{"compound": "a-HfO2 with a surface OH coverage of 6.7 per nm²", "system": "reaction O-H* + MoO2Cl2 → O-MoO2Cl* + HCl at a full inhibitor layer of 3-hexyne (bound by hexyne + H* → C6H11*; 2.5 per nm²), simulation cell cross-section 1.19 nm²", "method": "r2SCAN+rVV10", "remark": "an unconfirmed saddle; one patch of a glass that a learned potential made", "partial charge of the reacting O atom at the transition state from Bader analysis [e]": -1.12, "partial charge of the reacting H atom at the transition state from Bader analysis [e]": 0.51, "partial charge of the reacting Mo atom at the transition state from Bader analysis [e]": 2.60, "partial charge of the reacting Cl atom at the transition state from Bader analysis [e]": -0.57}
{"compound": "a-Al2O3 with a surface OH coverage of 7.2 per nm²", "system": "reaction Mo(CO)6 → Mo(CO)5* + CO at a full inhibitor layer of butanoic acid (bound by nPrCOOH + OH* → C4H7O2* + H2O; 4.5 per nm²), less one molecule per cell,, simulation cell cross-section 1.11 nm²", "method": "r2SCAN+rVV10", "remark": "an unconfirmed saddle; one patch of a glass that a learned potential made; the reference layer relaxed to a lower form; the slab has a lower form", "partial charge of the reacting O atom at the transition state from Bader analysis [e]": -1.50, "partial charge of the reacting Mo atom at the transition state from Bader analysis [e]": 1.44, "partial charge of the reacting C atom at the transition state from Bader analysis [e]": 1.02}
{"compound": "a-SiO2 with a surface OH coverage of 4.1 per nm²", "system": "reaction C7H18NO2Si* + H* → C3H9N + C4H10O2Si* at a full inhibitor layer of (3-aminopropyl)triethoxysilane (bound by APTES + H* → SiC7H18NO2* + C2H6O; 1.4 per nm²), simulation cell cross-section 1.45 nm²", "method": "r2SCAN+rVV10", "remark": "one patch of a glass that a learned potential made; the saddle covers only part of the step; the slab has a lower form", "partial charge of the reacting O atom at the transition state from Bader analysis [e]": -1.52, "partial charge of the reacting H atom at the transition state from Bader analysis [e]": 0.33, "partial charge of the reacting C atom at the transition state from Bader analysis [e]": -0.71, "partial charge of the reacting Si atom at the transition state from Bader analysis [e]": 3.25}
{"compound": "a-WO3 with 4.1 OH/nm² (W native oxide model)", "system": "reaction Hf(NMe2)4 → HfC8H24N4(H2)* (in which the surface's O-H bond parts, with what it took from the surface in brackets; Hf(NMe2)4 = tetrakis(dimethylamido)hafnium) at a full inhibitor layer of acetic acid (bound by AcOH + OH* → C2H3O2* + H2O; 3.4 per nm²), less one molecule per cell,, simulation cell cross-section 1.46 nm²", "method": "r2SCAN+rVV10", "remark": "one patch of a glass that a learned potential made", "partial charge of the reacting O atom at the transition state from Bader analysis [e]": -1.14}
{"compound": "a-TiO2 with a surface OH coverage of 4.1 per nm²", "system": "reaction O-H* + Ru(tmm)(CO)3 → O-Ru(CO)3(tmm·H)* (Ru(tmm)(CO)3 = tricarbonyl(trimethylenemethane)ruthenium) at a full inhibitor layer of acetic acid (bound by AcOH + OH* → C2H3O2* + H2O; 4.1 per nm²), less one molecule per cell,, simulation cell cross-section 1.46 nm²", "method": "r2SCAN+rVV10", "remark": "one patch of a glass that a learned potential made", "partial charge of the reacting O atom at the transition state from Bader analysis [e]": -1.17, "partial charge of the reacting H atom at the transition state from Bader analysis [e]": 0.58, "partial charge of the reacting Ru atom at the transition state from Bader analysis [e]": 0.95, "partial charge of the reacting C atom at the transition state from Bader analysis [e]": -0.16}